Computed values

Compound; Space group; Method; Bulk modulus B_0 [GPa]; expt.
Ta₃W₂VC₆; P-6; PET-OMAD-S (machine-learned potential); 277; -
Ru2PtNi2Al5; P4/mmm; PET-OMat-S (machine-learned potential); 174; -
TaNbP2O10; P4mm; DFT-r2SCAN; 127; -
LuNaO₂; I4₁/amd; DFT-PBE; 108; -
ordered AlSb₀.₂₅As₀.₇₅; P-43m; PET-OMat-S (machine-learned potential); 62; -
rock-salt CaTe; Fm-3m; DFT (LDA); 45; bulk modulus = 42 GPa (NaCl type, mean cation polyhedral modulus, equals crystal's by symmetry)
HfTaC2; P4/mmm; PET-MAD-S 1.6 (machine-learned potential); 241; -
AuCo3Sn4; P2/m; PET-OMat-S (machine-learned potential); 104; -
Sn9Si7; Cm; PET-OMat-S+D3(BJ) (machine-learned potential); 52; -
ordered Sn₀.₅Ge₀.₅; P6₃mc; DFT-r2SCAN; 55; -
VScSr₂O₆; I4/m; DFT-PBE; 152; -
InAlO3; R3c; DFT-PBE; 171; -
NaLiCo2O4; C2/m; PET-OMat-S (machine-learned potential); 137; -
Sn3ZnO4; Amm2; MACE-MPA-0+D3(BJ) (machine-learned potential); 39; -
ZnCdSn2O6; R3; MACE-MPA-0 (machine-learned potential); 129; -
HgTe (mercuric telluride); F-43m; r2SCAN+D3(BJ)-ATM; 42; bulk modulus = 43.7 GPa (single crystal, 290 K, from measured single-crystal stiffnesses)
ordered W₀.₇₅Mo₀.₂₅Si₂; Cmmm; MACE-MPA-0 (machine-learned potential); 294; -
ordered Sn₀.₅Si₀.₅O₂; Cmmm; DFT-PBE; 222; -
ordered Cd₀.₅Hg₀.₅S₀.₅Te₀.₅; P3m1; Stillinger-Weber (force field); 48; -
GaTlAu; Imma; PET-OMAD-S (machine-learned potential); 67; -
ordered Hf₀.₂₅Zr₀.₇₅N; Pm-3m; DFT-PBEsol; 274; -
AlGaInAs₃; P3m1; PET-OMat-S+D3(BJ) (machine-learned potential); 63; -
Au₂Pt₂ZrLu; Cm; SevenNet-l3i5 (machine-learned potential); 142; -
GaB3Sb2P2; Cmm2; DFT-PBEsol; 107; -